{"formula": "cubic C1 Co3 Cr3", "sg": "Fd-3m", "xc": "DFT-r2SCAN", "computed band-gap energy [eV]": 0.00}
{"formula": "orthorhombic Al1 Mn6 Rh1", "sg": "Amm2", "xc": "DFT-r2SCAN", "computed band-gap energy [eV]": 0.00}
{"formula": "monoclinic Lu3 O4", "sg": "C2/m", "xc": "r²SCAN+rVV10", "computed band-gap energy [eV]": 1.77}
{"formula": "Ga6AlAs7", "sg": "R3m", "xc": "DFT-HSE06", "computed band-gap energy [eV]": 1.46}